Simulation summary

Task: estimate the DFT-r2SCAN result for TiTa<sub>2</sub>Rh (P4mm).
Answer: formation enthalpy -0.38 eV per atom

Task: estimate the DFT-r2SCAN result for Sr<sub>2</sub>GdOsO<sub>6</sub> (P2<sub>1</sub>/c).
Answer: formation enthalpy -2.70 eV per atom

Q: What does DFT-r2SCAN give for Mg<sub>4</sub>Pt<sub>4</sub>Si<sub>3</sub> (C2/c)?
A: The formation enthalpy is -0.84 eV per atom.

Q: What does DFT-r2SCAN give for Hf4Ni3P8 (P-4m2)?
A: The formation enthalpy is -0.96 eV per atom.

Task: estimate the r²SCAN+U+rVV10 result for Tl<sub>3</sub>Mn<sub>2</sub>Br<sub>8</sub> (C2/m).
Answer: formation enthalpy -0.93 eV per atom

Task: estimate the r²SCAN+U result for CsMo(SO<sub>4</sub>)<sub>2</sub> (P-3).
Answer: formation enthalpy -1.87 eV per atom

Task: estimate the DFT-r2SCAN result for La<sub>4</sub>CuGe<sub>8</sub> (Pmm2).
Answer: formation enthalpy -0.66 eV per atom

Q: What does DFT-r2SCAN give for Ca2MoN3 (C2/c)?
A: The formation enthalpy is -1.06 eV per atom.

Q: What does DFT-r2SCAN give for Mg3Cu2Ga3 (Cmcm)?
A: The formation enthalpy is -0.17 eV per atom.

Q: What does r²SCAN+U give for LaMnO4 (P21/c)?
A: The formation enthalpy is -2.54 eV per atom.

Task: estimate the DFT-r2SCAN result for NbCo3B2 (P6/mmm).
Answer: formation enthalpy -0.32 eV per atom

Task: estimate the DFT-r2SCAN result for Ta<sub>3</sub>RuB<sub>7</sub> (Cmcm).
Answer: formation enthalpy -0.56 eV per atom

Q: What does DFT-r2SCAN give for TaVP (P-62m)?
A: The formation enthalpy is -0.89 eV per atom.

Q: What does DFT-r2SCAN give for Ti<sub>3</sub>C<sub>2</sub> MXene (P6<sub>3</sub>/mmc)?
A: The formation enthalpy is -0.81 eV per atom.

Q: What does DFT-r2SCAN give for Sc3NiPd2Ga3 (P-62m)?
A: The formation enthalpy is -0.82 eV per atom.

Task: estimate the DFT-r2SCAN result for Y3Ru2In (P4/mmm).
Answer: formation enthalpy -0.45 eV per atom

Q: What does DFT-r2SCAN give for SrAu2GaSn (P4/nmm)?
A: The formation enthalpy is -0.61 eV per atom.

Task: estimate the DFT-r2SCAN result for Zr<sub>3</sub>Cu<sub>4</sub>Ge<sub>6</sub> (I4/mmm).
Answer: formation enthalpy -0.45 eV per atom

Q: What does DFT-r2SCAN give for Mg<sub>4</sub>IrAg (C2/m)?
A: The formation enthalpy is -0.25 eV per atom.

Task: estimate the DFT-r2SCAN result for Ca<sub>3</sub>CoN<sub>3</sub> (P6<sub>3</sub>/m).
Answer: formation enthalpy -0.85 eV per atom

Task: estimate the DFT-r2SCAN result for Sr<sub>2</sub>Pd<sub>4</sub>ZnGe<sub>3</sub> (P-4m2).
Answer: formation enthalpy -0.71 eV per atom

Task: estimate the DFT-r2SCAN result for Sr<sub>2</sub>CaAu<sub>2</sub> (P4/mbm).
Answer: formation enthalpy -0.70 eV per atom

Task: estimate the r²SCAN+U result for Pb<sub>2</sub>ZnCoO<sub>6</sub> (R3).
Answer: formation enthalpy -1.23 eV per atom

Task: estimate the DFT-r2SCAN result for Y<sub>2</sub>CrO<sub>6</sub> (I-42m).
Answer: formation enthalpy -3.00 eV per atom